Computed values

r²SCAN predicts that V2FePt9 (P4/mmm, No. 123) has a calculated energy gap of 0.0 eV.

AM05 gives MgZnMo2O8 (P2, No. 3) ([010]–[001] shear strain: +1.5%) (remark: doubtful: the differences between the cells may be largely numerical noise or rounding) an average electron effective mass of 1.30 m_e.